HISS gives an O vacancy with added H near the interface of HfO2/SiO2 on Si(001) (model 2) (0.0 Å into the Si from interface 1, the upper (001) face of Si against SiO2) (remark: one site in one model; not checked against measurements) a passivation reaction energy (negative if exothermic) exchanging atoms with H2 molecules (Fermi level at mid-gap of Si) of 0.45 eV. PBEsol on HSE06 geometries gives substitutional S on the O site neighboring substitutional C on the O site in m-hafnium dioxide (charge -1, spin 1/2, on the O site with 4 Hf at a mean 2.20 Å and the O site with 3 Hf at a mean 2.08 Å, about C1 symmetry, nucleus: O with 4 Hf at 2.12 to 2.31 Å, 2.76 Å from the atom with the most spin) (remark: this charge is never the stable one) an isotropic ¹⁷O hyperfine coupling a of -4.71 MHz, an axial ¹⁷O hyperfine coupling b (A∥ = a + 2b) of -2.18 MHz, a quadrupole coupling eQVzz/h of ¹⁷O of -0.89 MHz and a net spin on the atom (in its Voronoi cell) of 0.013 electrons. HSE06 on r²SCAN geometries gives a Ga atom (bonded to 4 O; 2.66 Å from the defect) at interstitial H (charge -1; as a hydroxyl; nearest metals Ga at 2.3 Å, Zn at 2.4 Å, Ga at 2.6 Å, Ga at 2.7 Å and Zn at 2.8 Å) in amorphous gallium zinc oxide with an atomic Ga:Zn ratio of 1:2 (remark: such values missed their lab check; a learned potential made the glass; it may ionize in a larger cell; metals trap two of the electrons, and in HSE06 such forms are almost never as stable as charge +1) a quadrupole coupling C_Q of ⁷¹Ga of -21.3 MHz. HISS gives Si on C's site next to interstitial O in 4H-SiC (space group P63mc) (on the quasi-cubic site of C, net spin 1 μB at charge +1 and 0 μB at charge 0) (remark: one charge is never the lowest (negative U); such values missed their lab check) a relaxation energy (charge +1, from the geometry of charge 0) of 0.76 eV, a Huang Rhys factor (charge +1, from the geometry of charge 0) of 20, an effective phonon energy (charge +1, along the +1/0 configuration coordinate) of 35 meV, a relaxation energy (charge 0, from the geometry of charge +1) of 0.97 eV, a Huang Rhys factor (charge 0, from the geometry of charge +1) of 20 and an effective phonon energy (charge 0, along the +1/0 configuration coordinate) of 45 meV. r²SCAN with a full core hole gives an O atom (neighbours Zn at 1.93 Å (which has 4 O), In at 2.05 Å (5 O), In at 2.13 Å (6 O)) in amorphous indium zinc oxide with an atomic In:Zn ratio of 5:1 (defect-free, quenched sample 5, 1 eV broadening, energy scale calibrated to ZnO's measured peak) (remark: such values missed their lab check; a learned potential made the glass) an onset of the O K-edge absorption (where the cross-section reaches 0.25 Mb) of 531.36 eV, a centroid of the O K-edge absorption (over 528 to 548 eV) of 538.02 eV, a peak energy of the O K-edge absorption (1st of 4 peaks) of 534.5 eV, a peak energy of the O K-edge absorption (2nd of 4 peaks) of 536.2 eV, a peak energy of the O K-edge absorption (3rd of 4 peaks) of 537.6 eV and a peak energy of the O K-edge absorption (4th of 4 peaks) of 540.4 eV. rev-vdW-DF2 predicts that the P in-diffusion saddle point for the Al termination of Al<sub>3</sub>Ti(110) (1.4 P atoms/nm², between its most stable site up to 2.15 Å deep and that 2.15 to 5 Å deep) (remark: the saddle leads to a state with a displaced host atom) has a height of P above the clean surface's top atoms of -3.49 Å, a distance from P to the nearest Al of 2.24 Å, a distance from P to the nearest Ti of 2.59 Å and a Bader charge of P of -2.58 e. r²SCAN on r²SCAN+rVV10 geometries gives a surface O atom (bonded to 2 La, and to Zr of the adsorbate; 0.3 Å below the adsorbate-free surface's top heavy atom) beside the adsorbed product of the step O-H* + Zr(NMe2)4 → O-Zr(NMe2)3* + HNMe2 on hydroxylated hexagonal La<sub>2</sub>O<sub>3</sub>(0001) surface at a coverage of 10.0 OH nm⁻² (coverage 0.83 per nm²) (remark: one of several forms of this termination; the surface is metastable, as it has a lower form; the product may have lower forms; a little less sure, as it converged slowly) a Bader charge of O (with the core hole, counting its charge) of -0.81 e. rev-vdW-DF2 on r²SCAN+rVV10 geometries predicts that the reaction Ge-S + HCl → Ge-Cl + H-S of one molecule with one Ge-S bond in GeS<sub>2</sub> (amorphous) (at one 2.27 Å bond picked as typical, with the attacked Ge bonded to 4 S, and the leaving S to 2 Ge at an angle of 82° to the bond) (remark: not checked against measurements; a learned potential made the glass) has an energy of the molecule beside the bond before it reacts (relative to the free gas and the empty glass) of -0.34 eV. LAK on r²SCAN geometries predicts that a Ga atom (bonded to 4 O; to 5 O without the defect; 3.02 Å from the defect) at interstitial H (charge -1; as H on metal; nearest metals Ga at 1.6 Å, Ga at 1.6 Å, Ga at 2.9 Å, Ga at 3.0 Å and Ga at 3.3 Å) in amorphous gallium zinc oxide with an atomic Ga:Zn ratio of 5:1 (remark: such values missed their lab check; a learned potential made the glass; usually not the lowest form at this charge) has a quadrupole coupling C_Q of ⁷¹Ga of -14.0 MHz. PBEsol on HSE06 geometries gives Si on N's site next to Ti on Si's site in β-Si3N4 (space group P63/m) (charge +2, spin 3/2, on the N site with 3 Si at a mean 1.74 Å, about Cs symmetry, nucleus: N with 3 Si at 1.72 to 1.76 Å, 3.34 Å from the atom with the most spin, mean of 2 alike) (remark: the ground state is unsure) an isotropic ¹⁴N hyperfine coupling a of 4.80 MHz, an axial ¹⁴N hyperfine coupling b (A∥ = a + 2b) of 0.55 MHz, a quadrupole coupling eQVzz/h of ¹⁴N of -2.21 MHz and a net spin on the atom (in its Voronoi cell) of 0.041 electrons. PW6B95-D3(BJ)//ωB97X-D3(BJ) predicts that the gas-phase oxidative addition of PH3 to RhCl3 to form RhH(PH2)Cl3 (remark: the same calculation in ωB97M-V missed its lab check on activation energies; a ground state's spin is unsure; spin-contaminated; a lower saddle may exist) has an activation enthalpy at 298 K (from separated reactants, singlet path) of -28.4 kJ/mol. r²SCAN on HSE06 geometries predicts that substitutional Ni on the Mg site in magnesia (charge +1, spin 1/2, about D4h symmetry, nucleus: O with 1 Ni at 1.95 Å and 5 Mg at 2.11 to 2.31 Å, 1.95 Å from the atom with the most spin, mean of 4 alike) (remark: in a test radical the isotropic part was over 25% off the all-electron value) has an isotropic ¹⁷O hyperfine coupling a of -8.30 MHz and an axial ¹⁷O hyperfine coupling b (A∥ = a + 2b) of 2.02 MHz.